Formula  Space group  Functional  R(450 nm) [%]  R(550 nm) [%]  R(633 nm) [%]  R(650 nm) [%]
MoRh3Zn2  P4/mmm, tetragonal  DFT (r2SCAN)  56  63  63  63
ScTi3Sn2N2  P3m1, trigonal  DFT (r2SCAN)  46  52  52  52
Th3Pt4Al4  Immm  DFT (r2SCAN)  50  50  51  51
Ba2Au3Zn4Al  P-4m2, tetragonal  DFT (r2SCAN)  62  64  68  67
Pd3Au2In8  Cmmm, orthorhombic  DFT (r2SCAN)  68  65  63  63
Ti6GaSn  Pm-3, cubic  DFT (r2SCAN)  55  58  57  57
Ca2CuZn  Amm2, orthorhombic  DFT (r2SCAN)  63  67  68  69
CaMg6In4  P-6m2, hexagonal  DFT (r2SCAN)  76  72  69  68
Mg4RhPd2Au  R-3m, rhombohedral  DFT (r2SCAN)  54  63  67  68
ordered BaGa2.5Al1.5  P-4m2, tetragonal  DFT (r2SCAN)  63  60  58  58
Hf3V4P4  Immm, orthorhombic  DFT (r2SCAN)  50  54  55  55
Y5RhTe4  I4/mmm  r2SCAN+rVV10  34  26  22  22
Mg3PdZn2  P4/mmm  DFT (r2SCAN)  80  81  86  86
Ca3ZnGa2  P4/mmm, tetragonal  DFT (r2SCAN)  57  55  65  67
MgHfIrPd  F-43m  DFT (r2SCAN)  36  41  59  62
AuInSn  P42/mmc  DFT (r2SCAN)  69  76  74  74